When Pd substituting for Au in Au3Cu2Zn3 [P-62m] (1 in 9) is calculated with rev-vdW-DF2 (remark: doubtful: it includes the strain energy of another functional's geometry), the substitution energy is -0.5 eV.

When a neutral H interstitial (Hᵢ) in scandium indium gallium oxide ScIn₂GaO₆ [Cm] (30-atom simulation cell, with respect to the elemental phases) is calculated with MACE-MPA-0+D3(BJ) (machine-learned potential), the formation enthalpy is -0.7 eV.

We ran MS1 on Y substituting for Sc in wolframite-type ScTaO4 [P2/c] (1 in 4) and found that its calculated widest DOS gap near the Fermi level EF is 4.534 eV and its calculated gap between the highest occupied and lowest unoccupied levels is 4.534 eV.

We ran r²SCAN on the (110) surface of chalcopyrite AgInSe2 [I-42d] (8.6 Å film) and found that its average nearest-neighbor distance is 2.565 Å, its film thickness (nucleus to nucleus) is 7.502 Å and its closest atom–atom distance is 2.496 Å.

When Tl₂PdClBr₃ (010) [Amm2] (15.2 Å thick layer) is calculated with optB88-vdW (remark: doubtful: it includes the strain energy of another functional's geometry), the γ_surf is 0.3 J/m².

We ran PBEsol+DMFT on O substituting for N in Co3N [P6322] (1 in 6) and found that its maximum long-time d-shell magnetic moment in the paramagnetic phase is 0.684 μ_B and its maximum short-time (τ = 0) d-shell moment is 1.611 μ_B.

When the (010) surface of VPd5 [Cmmm] (11.4 Å film) is calculated with r2SCAN+rVV10, the electronic density of states near the Fermi level (within about 0.2 eV) is 0.958 states/eV per atom, the spin polarization near the Fermi level is 37.61 % and the highest spin magnetic moment among all atomic sites is 1.508 μ_B.

When C incorporated on the Se sublattice (CSe) in skippenite (Bi₂Se₂Te) (sublattice concentration 1/14) is calculated with r2SCAN+D3(BJ)-ATM (remark: doubtful: it includes the strain energy of another functional's geometry), the substitution energy is 5.6 eV.

We ran PET-OMAD-S (machine-learned potential) on a (112̄0)-oriented surface of lead selenide PbSe [P6₃/mmc] (4.2 Å thick layer) and found that its γ_surf is 0.3 J/m².

When B incorporated on the C sublattice (BC) (next to 2 Nb and 4 Zr) in zirconium niobium carbide Zr₃NbC₄ [Cmmm] (dopant: B, 4.17%) is calculated with PBEsol, the electronic density of states near the Fermi level (within about 0.4 eV) is 0.234 states/eV per atom.

When Hg5SeTe4 [Cm] is calculated with r²SCAN, the mean atomic volume is 34 Å³/atom.

When Na2TiF6 [P-31m] is calculated with mBJ, the calculated band gap Eg is 6.4 eV.

When a neutral Nb interstitial (Nbᵢ) in barium niobium oxide BaNb₅O₈ [P4/m] (supercell of 28 atoms) is calculated with r²SCAN, the electronic density of states near the Fermi level (within about 0.4 eV) is 0.240 states/eV per atom.

We ran PBEsol on the Ir-Co-Ni compound Ir₂CoNi [I4̄m2] and found that its Debye temperature from elastic constants is 459.1 K.

When In incorporated on the Ca sublattice (InCa) in calcium aluminum oxide Ca₄Al₆O₁₃ [I4̄3m] (sublattice concentration 1/8) is calculated with PBEsol, the total spin moment ms of the cell is 0.999 μ_B and the highest spin magnetic moment among all atomic sites is 0.278 μ_B.

When the (100) surface of CaNiCN [P4/nmm] (6.8 Å film) is calculated with PBEsol+DMFT, the maximum long-time d-shell magnetic moment in the paramagnetic phase is 0.024 μ_B and the maximum short-time (τ = 0) d-shell moment is 0.811 μ_B.

We ran WC on a neutral Mg-on-Bi antisite defect (MgBi) in magnesium bismuth nitride Mg₂BiN [R3̄m] (supercell of 28 atoms) and found that its electronic density of states near the Fermi level (within about 0.4 eV) is 0.149 states/eV per atom.

When NaSO₄ (001) [P1̄] (11.5 Å thick layer) is calculated with HISS, the conduction band minimum below the vacuum level is 1.4 eV.

When the (110) surface of TaPd5Al4 [P4/mmm] (4.2 Å film) is calculated with optPBE-vdW (remark: doubtful: it includes the strain energy of another functional's geometry), the γ_surf is 1.5 J/m².

We ran PBEsol on a (010)-oriented surface of Y-Pd-Cu-Al compound Y₂PdCuAl₄ [Amm2] (4.2 Å thick layer) and found that its γ_surf is 1.6 J/m².

When a neutral Zr vacancy (site 4 of 4) in Zr8Ga4CN3 [P-3m1] (48-atom cell, from the pure elements) is calculated with HSE06 (remark: doubtful: it includes the strain energy of another functional's geometry), the formation enthalpy is 3.8 eV.

We ran HSE06 on Mo₆SnSe₈ Chevrel phase (remark: doubtful: the cells may differ in a second way, such as a distortion that only some of them made, so their differences needn't come from the stated change) and found that its electronic density of states near the Fermi level (within about 0.4 eV) is 0.337 states/eV per atom.

We ran r2SCAN+rVV10+SOC on Al incorporated on the Si sublattice (AlSi) in platinum silicide Pt₃Si [Pnma] (sublattice concentration 1/8) (remark: doubtful: it includes the strain energy of another functional's geometry) and found that its substitution energy is -0.6 eV.

When the (110) surface of Nb5V [C2/m] (6.1 Å film) is calculated with r²SCAN, the work function φ is 3.5 eV.

We ran PBEsol on a neutral vacancy on the Sc sublattice (VSc) in Ca-Sc-In compound CaScIn₆ [P4/mmm] (supercell of 32 atoms) and found that its electronic density of states near the Fermi level (within about 0.4 eV) is 0.488 states/eV per atom.

We ran r²SCAN on a neutral vacancy on the Se sublattice (VSe) (site 2 of 3) in Cd₂Hg₂SSe₃ [P3m1] (supercell of 32 atoms) and found that its mean outward NN displacement Δr around the defect is -0.399 Å and its maximum change in position of a host atom is 1.034 Å.

We ran SevenNet-0+D3(BJ) (machine-learned potential) on Sb₆Se₂Te₇ [Cm] and found that its mean atomic volume is 30 Å³/atom.

When the Sc-Au-In compound ScAuIn [P6₃/mmc] is calculated with HISS, the calculated band gap Eg is 0.0 eV.

We ran PBEsol on CaLa2Pd2 [P4/mbm] and found that its K0 is 60 GPa.

When the barium copper oxide BaCu₃O₄ [Cmmm] is calculated with PBEsol+DMFT, the maximum long-time d-shell magnetic moment in the paramagnetic phase is 0.447 μ_B and the maximum short-time (τ = 0) d-shell moment is 0.905 μ_B.

We ran r²SCAN on a neutral vacancy on the Si sublattice (VSi) in osmium silicide OsSi [Pm3̄m] (supercell of 32 atoms) and found that its electronic density of states near the Fermi level (within about 0.4 eV) is 0.341 states/eV per atom.

We ran HSE06 on a (001) film of MnGaSn (about 12 Å thick, with Zn for the outermost Sn) and found that its magnetic moment per atom is 1.1 μB/atom.